* Mn$_3$MgLi$_2$O$_8$ in P4$_3$32: r²SCAN+U mean net atomic charge of Li from Bader analysis 0.90 e, mean net atomic charge of Mg from Bader analysis 1.75 e, mean net atomic charge of Mn from Bader analysis 2.00 e, mean net atomic charge of O from Bader analysis -1.19 e
* RhCoTiSc in P4mm: r²SCAN EFG tensor eigenvalue V$_{zz}$ for Rh -1.03 ×10²¹ V/m², η of the EFG at Rh 0.00
* NbVCTe2 in P3m1: r²SCAN+rVV10 bulk modulus K 62 GPa
* Sn$_3$AuPd$_4$La$_2$ in P$\bar{4}$m2: r²SCAN bare conduction-electron plasma energy E$_p$ 4.19 eV, lowest bare plasma energy over all polarisations 3.15 eV, lowest plasmon excitation energy 11.40 eV, −ε$_1$/ε$_2$ at 633 nm 0.27, solar absorptance of an opaque sample 41 %, visible light transmittance of a 10 nm film 37 %
* Sc4Mn2Cu3C3 in C2/c: r²SCAN magnetic moment 0.00 Bohr magnetons per atom
* Ni$_2$AsSe$_2$ in P6$_3$/mmc: r²SCAN+rVV10 abs(C$_Q$) for As 87.1 MHz, position of the highest-frequency peak in the arsenic NQR spectrum 43.5 MHz, EFG tensor eigenvalue V$_{zz}$ for Se 1.41 ×10²¹ V/m², η of the EFG at Se 0.00
* BaLaCuSe2S in Cmcm: r²SCAN+rVV10 bulk modulus K 52 GPa
* Mo$_6$W$_5$Sc in Immm: r²SCAN Sc 3d contribution to N(E$_F$) in states per eV per Sc atom 0.37, W 5d contribution to N(E$_F$) in states per eV per W atom 0.30, Mo 4d contribution to N(E$_F$) in states per eV per Mo atom 0.57
* ordered Hf$_{0.5}$Ti$_{0.5}$Nb$_2$ in P$\bar{1}$: r²SCAN Hf 5d contribution to N(E$_F$) in states per eV per Hf atom 1.03, Ti 3d contribution to N(E$_F$) in states per eV per Ti atom 1.52, Nb 4d contribution to N(E$_F$) in states per eV per Nb atom 1.04
* C12H9N2O5PV in P21/m: HSE06 max abs(m) in V atomic spheres 0.71 μB
* WFeTe$_2$ in P3m1: HSE06 computed bandgap 0.26 eV
* CsRbPtS2 in Imm2: HSE06 computed smallest valence-to-conduction band separation at the same k-point 2.90 eV, computed electronic band gap E$_g$ with SOC included 2.39 eV, computed spin-orbit-corrected direct band-gap energy 2.87 eV